Relaxed structures from a DFT study of Na on Zn's site at the threading mixed (a+c) dislocation in ZnO (P63mc)

They can include metastable forms and reference structures, such as a clean host or a free molecule. Learned potentials proposed many of the starting structures, and made any amorphous part.

The defect in the dipole's cell (NaO336Zn335, net moment 1 μB), relaxed in r2SCAN:
672
Lattice="19.4025 -19.5811 2.2742 19.1206 19.5811 -3.3933 0 0 10.4225" pbc="T T T"
O 21.902 9.296 -1.957
O 17.112 12.104 -2.011
O 23.56 12.124 -1.983
O 20.355 12.102 -1.923
O 15.629 15.002 -1.939
Zn 28.364 7.481 -1.759
O 18.914 14.913 -1.812
O 22.145 14.925 -1.81
Zn 13.822 10.285 -1.675
Zn 26.734 10.247 -1.605
O 17.666 17.727 -1.603
O 20.878 17.715 -1.599
Zn 15.469 13.08 -1.474
Zn 26.887 4.739 -1.356
Zn 25.157 7.483 -1.419
Zn 17.024 10.212 -1.427
Zn 23.517 10.259 -1.382
Zn 25.187 13.056 -1.397
Zn 18.694 7.416 -1.311
Zn 21.952 7.453 -1.277
Zn 20.281 10.226 -1.326
Zn 18.718 13.015 -1.295
Zn 21.963 13.039 -1.277
Zn 17.269 15.824 -1.176
Zn 20.515 4.662 -1.105
Zn 23.737 4.678 -1.143
Zn 20.527 15.824 -1.118
Zn 35.758 0.912 -0.968
Zn 28.89 2.091 -1.02
Zn 32.55 1.283 -0.947
Zn 25.751 1.912 -0.908
Zn 19.278 18.617 -0.885
Zn 30.682 -0.549 -0.757
Zn 19.355 1.9 -0.825
Zn 22.556 1.897 -0.836
O 32.908 4.767 -0.662
Zn 24.526 -0.893 -0.527
Zn 27.708 -0.849 -0.545
O 8.455 1.941 -0.515
O 11.654 1.885 -0.533
Zn 34.599 3.755 -0.428
O 7.221 4.705 -0.287
Zn 26.587 -3.675 -0.198
Zn 13.011 0.558 -0.219
O 10.553 4.625 -0.127
O 9.029 7.475 -0.087
Zn 3.653 0.914 0.033
Zn 6.851 0.931 0.014
Zn 10.03 0.877 0
O 29.877 4.768 0.033
O 10.695 10.314 0.046
Zn 28.397 -6.435 0.119
O 31.727 -4.381 0.067
Zn 29.915 -3.585 0.071
Zn 17.027 -3.748 0.15
Zn 5.588 3.732 0.246
O 12.308 7.385 0.164
O 28.269 7.529 0.207
Zn 8.836 3.715 0.306
O 13.874 10.298 0.322
Zn 31.58 3.985 0.434
O 13.957 4.404 0.351
Zn 7.365 6.541 0.434
O 26.666 10.293 0.363
Zn 31.645 -6.31 0.463
Zn 12.127 3.575 0.514
O 15.474 7.358 0.482
O 25.12 7.486 0.549
O 15.518 13.117 0.518
O 12.345 -4.736 0.646
O 26.854 4.71 0.609
Zn 10.598 6.472 0.6
Zn 29.942 6.628 0.629
O 17.06 10.232 0.562
O 23.486 10.283 0.591
O 25.127 13.113 0.577
Zn 15.579 -6.585 0.691
O 33.846 -1.709 0.687
O 18.721 7.404 0.675
O 21.95 7.444 0.699
O 20.284 10.242 0.654
O 18.728 13.054 0.688
O 21.938 13.081 0.701
O 10.744 -7.499 0.81
O 17.249 4.546 0.774
O 23.743 4.645 0.831
Zn 12.235 9.285 0.789
Zn 28.336 9.38 0.824
O 17.28 15.887 0.814
Zn 33.353 -3.64 0.896
O 20.532 4.62 0.88
Zn 13.825 6.329 0.934
Zn 13.812 12.194 0.948
O 20.502 15.882 0.865
Zn 14.006 -9.362 0.95
O 35.765 1.005 1.016
O 32.57 1.35 1.026
O 28.966 1.977 0.951
Zn 14.047 -3.933 1.05
O 22.584 1.844 1.147
O 25.789 1.856 1.074
Zn 26.775 6.6 1.092
Zn 15.401 9.266 1.068
Zn 25.124 9.352 1.136
O 19.237 18.685 1.094
O 7.595 -7.474 1.195
Zn 12.424 -6.599 1.229
O 9.3 -4.695 1.219
O 30.618 -0.566 1.195
O 16.165 1.716 1.18
O 19.375 1.827 1.161
Zn 28.493 3.851 1.172
Zn 17.067 12.106 1.211
Zn 17.076 6.471 1.252
Zn 23.579 6.538 1.326
Zn 18.656 9.297 1.251
Zn 21.909 9.324 1.277
Zn 20.336 12.102 1.307
Zn 23.566 12.13 1.255
Zn 15.575 14.949 1.254
Zn 10.82 -9.351 1.411
O 27.711 -0.916 1.425
Zn 35.508 -0.924 1.413
Zn 15.58 3.625 1.355
Zn 20.345 6.522 1.375
Zn 18.878 14.886 1.407
Zn 22.123 14.905 1.422
O 6.205 -4.64 1.478
O 11.328 -1.955 1.52
O 21.341 -0.964 1.49
O 24.549 -0.956 1.453
Zn 25.366 3.742 1.478
O 34.524 3.876 1.527
O 14.921 -1.381 1.554
O 18.12 -1.024 1.557
Zn 32.502 -0.644 1.579
Zn 18.898 3.724 1.552
Zn 22.159 3.733 1.578
Zn 17.635 17.662 1.626
Zn 20.848 17.676 1.63
Zn 9.253 -6.58 1.712
O 8.167 -1.828 1.662
O 12.966 0.583 1.736
Zn 10.948 -3.844 1.771
O 23.345 -3.751 1.773
O 26.603 -3.743 1.792
O 4.967 -1.836 1.757
Zn 27.45 1.011 1.777
Zn 30.701 1.513 1.791
Zn 34.234 1.956 1.818
O 20.13 -3.761 1.859
Zn 17.821 0.904 1.924
Zn 20.994 0.944 1.892
Zn 24.209 0.951 1.853
O 20.14 -14.889 2.044
O 23.357 -14.883 1.962
O 21.902 -6.549 2.031
O 25.147 -6.539 1.998
O 10.048 0.95 1.972
O 3.676 0.958 2.015
O 6.88 0.98 1.994
O 21.9 -12.116 2.118
O 25.147 -12.097 2.083
O 23.568 -9.327 2.1
O 26.831 -9.301 2.137
O 28.418 -6.485 2.111
O 16.964 -3.885 2.111
Zn 7.825 -3.717 2.096
O 29.922 -3.626 2.082
Zn 14.851 0.631 2.104
O 20.339 -9.345 2.215
O 18.691 -6.596 2.23
Zn 4.633 -3.723 2.237
Zn 22.961 -1.852 2.199
Zn 26.162 -1.843 2.186
Zn 29.388 -1.706 2.161
O 5.611 3.778 2.231
O 16.98 -14.832 2.257
O 18.691 -12.096 2.297
Zn 19.765 -1.86 2.27
Zn 13.048 -1.456 2.34
Zn 9.826 -0.974 2.348
O 31.38 3.675 2.279
O 8.878 3.778 2.297
Zn 19.85 -18.696 2.351
Zn 16.584 -1.974 2.373
Zn 6.587 -0.922 2.433
O 7.385 6.577 2.417
O 17.113 -9.335 2.494
O 31.682 -6.339 2.489
Zn 21.763 -4.648 2.521
Zn 24.978 -4.631 2.48
Zn 3.365 -0.939 2.483
O 12.209 3.672 2.518
Zn 21.769 -15.88 2.551
O 15.484 -12.082 2.637
Zn 28.252 -4.568 2.578
Zn 33.058 4.639 2.599
O 10.639 6.504 2.588
O 29.857 6.528 2.596
Zn 18.587 -15.899 2.679
Zn 23.537 -13.057 2.682
Zn 25.203 -10.234 2.732
Zn 23.539 -7.443 2.673
Zn 26.783 -7.406 2.708
O 15.488 -6.549 2.656
Zn 18.629 -4.697 2.708
Zn 11.731 1.742 2.686
Zn 2.077 1.852 2.74
Zn 5.282 1.882 2.708
Zn 8.491 1.874 2.717
Zn 20.326 -13.077 2.784
Zn 21.983 -10.267 2.777
Zn 28.443 -10.226 2.829
Zn 20.351 -7.473 2.798
O 12.279 9.285 2.785
O 28.264 9.317 2.791
O 13.919 -9.311 2.915
Zn 30.031 -7.358 2.902
O 13.846 -3.669 2.903
O 33.42 -3.564 2.914
Zn 7.238 4.676 2.937
O 13.881 6.322 2.937
O 13.887 12.182 2.935
Zn 17.154 -13.043 3.04
Zn 18.782 -10.259 2.973
O 12.313 -12.054 3.119
Zn 17.165 -7.473 3.096
Zn 31.611 -4.42 3.059
O 28.36 3.706 3.14
Zn 10.536 4.585 3.084
O 26.701 6.521 3.061
Zn 9.008 7.474 3.131
O 15.449 9.241 3.062
O 25.084 9.315 3.106
O 12.333 -6.509 3.197
Zn 15.504 -4.661 3.203
O 17.114 6.427 3.241
O 18.678 9.276 3.235
O 17.107 12.108 3.202
O 23.558 12.126 3.228
Zn 15.594 -10.25 3.324
Zn 30.051 4.7 3.281
O 23.54 6.482 3.301
O 21.9 9.298 3.253
Zn 10.655 10.331 3.266
O 20.352 12.105 3.287
O 15.614 14.997 3.252
O 10.734 -9.284 3.378
O 35.461 -0.856 3.39
O 15.645 3.543 3.361
O 20.342 6.476 3.355
Zn 12.245 7.383 3.373
O 18.9 14.918 3.394
O 22.139 14.927 3.4
Zn 13.993 -12.996 3.485
O 32.412 -0.595 3.539
O 18.906 3.654 3.542
O 25.289 3.657 3.452
Zn 13.843 4.406 3.532
Zn 28.364 7.482 3.452
Zn 13.823 10.293 3.549
Zn 14.006 -7.47 3.563
O 22.123 3.661 3.559
Zn 26.733 10.247 3.606
O 17.648 17.726 3.61
O 20.87 17.716 3.612
O 9.166 -6.505 3.68
O 10.807 -3.707 3.735
Zn 15.414 7.354 3.694
Zn 12.41 -10.218 3.779
O 24.137 0.866 3.834
O 27.352 0.917 3.763
O 30.608 1.351 3.758
O 34.224 2.084 3.792
Zn 25.156 7.485 3.791
Zn 17.022 10.213 3.784
Zn 23.516 10.26 3.828
Zn 15.461 13.077 3.756
Zn 25.186 13.057 3.814
Zn 12.514 -4.677 3.896
Zn 33.815 -1.858 3.889
O 17.778 0.829 3.901
O 20.945 0.864 3.872
Zn 26.884 4.742 3.854
Zn 18.693 7.418 3.9
Zn 21.95 7.455 3.933
Zn 20.279 10.228 3.884
Zn 18.715 13.018 3.915
Zn 21.962 13.04 3.934
Zn 17.21 4.602 3.983
Zn 17.254 15.821 4.047
Zn 10.842 -7.452 4.056
O 7.737 -3.636 4.068
O 29.292 -1.822 4.136
O 14.771 0.575 4.064
Zn 20.513 4.663 4.106
Zn 23.734 4.681 4.067
Zn 20.518 15.824 4.092
O 4.578 -3.66 4.214
O 19.708 -1.937 4.247
O 22.906 -1.924 4.178
O 26.111 -1.918 4.166
Zn 35.748 0.897 4.241
Zn 28.879 2.096 4.186
O 19.864 -18.64 4.333
O 16.583 -2.104 4.349
O 12.96 -1.323 4.303
O 9.735 -0.883 4.335
Zn 32.544 1.28 4.26
Zn 25.741 1.919 4.3
Zn 19.266 18.616 4.325
Zn 7.634 -7.459 4.44
O 6.515 -0.848 4.414
Zn 16.148 1.854 4.391
Zn 19.352 1.901 4.386
Zn 22.55 1.899 4.375
O 21.776 -15.834 4.531
Zn 9.331 -4.722 4.467
O 21.694 -4.696 4.495
O 24.934 -4.674 4.461
O 3.312 -0.875 4.463
Zn 30.661 -0.524 4.479
O 28.234 -4.615 4.56
O 32.909 4.763 4.55
O 18.571 -15.835 4.654
O 23.537 -13.023 4.66
O 25.203 -10.218 4.713
O 23.508 -7.454 4.65
O 26.786 -7.415 4.695
O 18.527 -4.761 4.675
Zn 6.198 -4.659 4.718
Zn 21.317 -0.893 4.718
Zn 24.51 -0.892 4.684
Zn 27.664 -0.824 4.668
O 2.026 1.908 4.718
O 5.238 1.935 4.687
O 8.454 1.939 4.697
O 11.653 1.884 4.678
O 20.303 -13.04 4.758
O 21.955 -10.251 4.751
O 28.467 -10.214 4.818
O 20.285 -7.489 4.766
Zn 11.248 -2.076 4.761
Zn 14.889 -1.302 4.785
Zn 18.102 -0.913 4.78
Zn 34.598 3.746 4.783
O 18.725 -10.252 4.941
O 30.071 -7.363 4.898
Zn 8.128 -1.878 4.893
O 7.218 4.7 4.923
O 17.099 -13.004 5.005
Zn 23.318 -3.689 5
Zn 26.552 -3.677 5.027
Zn 4.934 -1.872 4.987
Zn 13.01 0.558 4.993
Zn 18.289 -17.738 5.102
O 17.069 -7.513 5.063
O 31.683 -4.391 5.107
Zn 20.128 -3.682 5.092
Zn 29.814 -3.542 5.144
O 10.551 4.621 5.084
O 9.021 7.462 5.123
Zn 23.397 -14.915 5.195
Zn 25.13 -6.487 5.227
O 15.342 -4.774 5.157
Zn 3.65 0.913 5.245
Zn 6.849 0.93 5.226
Zn 10.029 0.876 5.211
O 29.882 4.77 5.244
Zn 20.203 -14.932 5.284
Zn 25.157 -12.098 5.314
O 15.508 -10.274 5.29
Zn 23.58 -9.3 5.334
Zn 21.909 -6.496 5.267
O 10.673 10.276 5.259
O 13.891 -13.051 5.449
Zn 21.939 -12.121 5.357
Zn 26.819 -9.278 5.362
Zn 28.384 -6.43 5.356
Zn 17.025 -3.748 5.361
O 12.307 7.375 5.375
O 28.271 7.53 5.418
Zn 17.077 -14.897 5.504
Zn 18.761 -12.115 5.542
Zn 20.379 -9.322 5.456
O 13.895 -7.521 5.527
Zn 18.73 -6.542 5.475
Zn 5.585 3.729 5.458
Zn 8.834 3.713 5.517
O 13.89 10.265 5.54
Zn 31.581 3.977 5.644
O 13.957 4.399 5.562
Zn 7.359 6.534 5.646
O 26.667 10.293 5.574
O 12.319 -10.271 5.744
Zn 17.182 -9.348 5.738
Zn 31.633 -6.344 5.673
Zn 12.126 3.573 5.725
O 15.479 7.345 5.692
O 15.525 13.103 5.744
O 26.852 4.715 5.82
Zn 10.595 6.469 5.811
Zn 29.945 6.629 5.84
O 25.12 7.487 5.76
O 17.068 10.223 5.772
O 23.488 10.282 5.802
O 25.13 13.112 5.788
Zn 15.576 -12.136 5.883
Zn 15.578 -6.583 5.902
O 12.345 -4.734 5.857
O 33.818 -1.693 5.874
O 18.723 7.4 5.886
O 21.95 7.444 5.909
O 20.288 10.238 5.864
O 18.738 13.048 5.898
O 21.942 13.079 5.912
O 10.744 -7.498 6.021
O 17.249 4.541 5.985
O 23.739 4.648 6.042
Zn 12.235 9.28 5.993
Zn 28.337 9.381 6.035
O 17.325 15.882 6.03
Zn 33.368 -3.633 6.137
O 20.531 4.618 6.09
Zn 13.826 6.325 6.145
O 20.519 15.881 6.074
Zn 14.006 -9.361 6.161
O 35.759 1.001 6.223
O 32.567 1.361 6.231
O 28.959 1.988 6.157
Zn 13.802 12.181 6.16
Zn 14.047 -3.928 6.263
O 25.776 1.868 6.283
Zn 26.776 6.604 6.304
Zn 15.413 9.251 6.281
Zn 25.126 9.353 6.348
O 19.252 18.688 6.304
Zn 12.42 -12.115 6.365
O 7.594 -7.473 6.406
Zn 12.424 -6.597 6.44
O 9.298 -4.694 6.43
O 30.6 -0.527 6.428
O 16.163 1.714 6.392
O 19.372 1.826 6.372
O 22.578 1.845 6.358
Zn 28.494 3.862 6.382
Zn 17.077 12.097 6.419
Zn 17.08 6.465 6.464
Zn 23.58 6.54 6.538
Zn 18.662 9.293 6.463
Zn 21.912 9.323 6.489
Zn 20.344 12.097 6.518
Zn 23.57 12.128 6.467
Zn 15.6 14.949 6.472
Zn 10.82 -9.35 6.622
O 27.659 -0.868 6.634
Zn 35.485 -0.93 6.631
Zn 15.579 3.623 6.566
Zn 20.347 6.521 6.587
Zn 18.904 14.876 6.622
Zn 22.134 14.902 6.633
O 6.203 -4.639 6.689
O 11.327 -1.954 6.731
O 21.332 -0.964 6.701
O 24.529 -0.951 6.663
Zn 25.362 3.751 6.692
O 34.524 3.875 6.738
O 14.918 -1.383 6.764
O 18.115 -1.024 6.768
Zn 32.488 -0.635 6.802
Zn 18.898 3.722 6.764
Zn 22.157 3.734 6.79
Zn 17.649 17.661 6.831
Zn 20.856 17.675 6.84
Zn 9.252 -6.579 6.923
O 8.165 -1.827 6.873
O 12.964 0.583 6.948
Zn 10.947 -3.843 6.982
O 23.323 -3.752 6.983
O 26.545 -3.738 7.012
O 4.962 -1.835 6.968
Zn 27.437 1.047 7
Zn 30.697 1.53 7.008
Zn 34.232 1.954 7.031
O 18.231 -17.671 7.077
O 20.12 -3.762 7.07
O 29.679 -3.52 7.058
Zn 17.819 0.903 7.136
Zn 20.991 0.944 7.105
Zn 24.204 0.955 7.065
O 23.354 -14.886 7.173
O 21.897 -6.551 7.243
O 25.136 -6.543 7.208
O 3.673 0.958 7.226
O 6.878 0.981 7.205
O 10.047 0.95 7.184
O 20.136 -14.894 7.256
O 21.897 -12.119 7.329
O 25.144 -12.1 7.295
O 23.563 -9.331 7.311
O 26.825 -9.305 7.348
O 28.409 -6.473 7.348
O 16.959 -3.886 7.322
Zn 7.824 -3.716 7.307
Zn 14.849 0.629 7.315
O 20.337 -9.348 7.426
O 18.688 -6.597 7.442
Zn 4.629 -3.723 7.447
Zn 22.949 -1.853 7.413
Zn 26.141 -1.838 7.4
Zn 29.326 -1.664 7.355
O 5.61 3.778 7.443
O 16.977 -14.836 7.468
O 18.689 -12.099 7.509
Zn 19.758 -1.861 7.482
O 31.377 3.673 7.492
O 8.877 3.779 7.508
Zn 19.846 -18.699 7.563
O 31.689 -6.523 7.611
Zn 16.58 -1.975 7.585
Zn 13.045 -1.456 7.552
Zn 9.824 -0.974 7.559
Zn 6.584 -0.922 7.644
O 7.385 6.578 7.629
O 17.112 -9.337 7.705
Zn 21.748 -4.652 7.735
Zn 24.946 -4.639 7.697
Zn 3.359 -0.94 7.694
O 12.208 3.672 7.729
Zn 21.766 -15.883 7.763
O 15.483 -12.084 7.849
Zn 28.226 -4.54 7.794
Zn 33.057 4.636 7.809
O 10.637 6.503 7.8
O 29.856 6.526 7.807
Zn 18.583 -15.906 7.889
Zn 23.534 -13.06 7.893
Zn 25.197 -10.237 7.944
Zn 23.531 -7.449 7.885
Zn 26.775 -7.409 7.914
O 15.487 -6.551 7.867
Zn 18.622 -4.699 7.921
Zn 11.73 1.742 7.897
Zn 5.28 1.882 7.92
Zn 8.49 1.875 7.928
Zn 20.323 -13.081 7.996
Zn 21.979 -10.271 7.989
Zn 28.426 -10.243 8.046
Zn 20.346 -7.477 8.009
Zn 2.073 1.851 7.952
O 12.277 9.28 7.993
O 28.263 9.316 8.002
O 13.919 -9.312 8.127
Zn 30.039 -7.384 8.108
O 13.845 -3.67 8.116
O 33.586 -3.498 8.091
Zn 7.237 4.676 8.149
O 13.881 6.321 8.149
Zn 18.779 -10.262 8.184
Na 31.508 -4.356 8.2
O 13.87 12.187 8.174
Zn 17.152 -13.048 8.251
O 12.315 -12.054 8.33
Zn 17.163 -7.475 8.308
Zn 10.534 4.584 8.295
O 26.701 6.518 8.272
Zn 9.007 7.474 8.344
O 15.451 9.238 8.277
O 25.084 9.313 8.317
O 12.333 -6.51 8.408
Zn 15.502 -4.663 8.415
O 28.36 3.698 8.352
O 18.68 9.274 8.447
Zn 15.593 -10.252 8.536
Zn 30.048 4.699 8.493
O 17.114 6.425 8.454
O 23.541 6.479 8.513
Zn 10.66 10.333 8.47
O 10.735 -9.285 8.589
O 35.494 -0.831 8.604
O 15.646 3.542 8.573
O 20.344 6.474 8.567
Zn 12.244 7.38 8.582
Zn 13.993 -12.999 8.697
O 25.293 3.652 8.666
Zn 13.843 4.404 8.743
Zn 14.005 -7.471 8.774
O 32.445 -0.591 8.759
O 18.907 3.653 8.754
O 22.126 3.659 8.771
O 9.168 -6.505 8.891
O 10.808 -3.707 8.946
Zn 15.414 7.351 8.906
Zn 12.411 -10.218 8.99
O 24.145 0.864 9.047
O 27.367 0.906 8.989
O 30.615 1.341 8.975
O 34.227 2.092 9.005
Zn 12.513 -4.678 9.107
Zn 33.857 -1.861 9.104
O 17.781 0.829 9.113
O 20.95 0.863 9.085
Zn 17.211 4.6 9.195
Zn 10.842 -7.453 9.268
O 7.74 -3.636 9.279
O 14.773 0.574 9.275
O 4.585 -3.659 9.425
O 22.918 -1.923 9.393
O 26.133 -1.913 9.382
O 29.336 -1.876 9.361
O 19.859 -18.641 9.544
O 19.713 -1.936 9.46
O 12.961 -1.323 9.515
O 9.736 -0.882 9.546
O 16.585 -2.104 9.562
O 6.518 -0.847 9.625
Zn 16.15 1.853 9.602
O 21.775 -15.834 9.743
Zn 7.636 -7.459 9.652
Zn 9.332 -4.722 9.678
O 21.704 -4.693 9.709
O 24.957 -4.669 9.682
O 3.318 -0.874 9.674
O 28.316 -4.582 9.81
O 18.569 -15.836 9.864
O 23.537 -13.022 9.871
O 25.205 -10.215 9.925
O 23.512 -7.452 9.862
O 26.792 -7.409 9.903
O 18.531 -4.76 9.887
Zn 6.202 -4.659 9.93
Zn 21.324 -0.894 9.929
O 2.031 1.911 9.929
O 5.24 1.938 9.899
O 20.303 -13.04 9.969
O 21.956 -10.25 9.962
O 28.467 -10.212 10.036
O 20.287 -7.488 9.978
Zn 11.249 -2.075 9.973
Zn 14.891 -1.302 9.998
Zn 18.105 -0.914 9.991
O 30.097 -7.356 10.126
Zn 8.13 -1.877 10.104
O 17.099 -13.005 10.216
O 18.726 -10.251 10.152
Zn 23.33 -3.689 10.212
Zn 4.938 -1.872 10.198
Zn 18.283 -17.74 10.311
O 17.07 -7.513 10.274
Zn 20.133 -3.682 10.304
Zn 23.395 -14.915 10.407
Zn 25.135 -6.487 10.44
O 15.345 -4.775 10.369
Zn 20.201 -14.933 10.494
Zn 25.157 -12.096 10.525
O 15.508 -10.275 10.502
Zn 23.58 -9.299 10.546
Zn 21.912 -6.496 10.479
Zn 21.938 -12.121 10.568
Zn 26.819 -9.273 10.575
Zn 17.077 -14.897 10.715
O 13.89 -13.053 10.66
Zn 20.379 -9.322 10.668
O 13.896 -7.522 10.739
Zn 18.731 -6.542 10.686
Zn 18.761 -12.115 10.753
Zn 17.183 -9.348 10.949
O 12.319 -10.272 10.956
Zn 15.576 -12.137 11.094
Zn 12.419 -12.117 11.577
O 18.241 -17.661 12.287
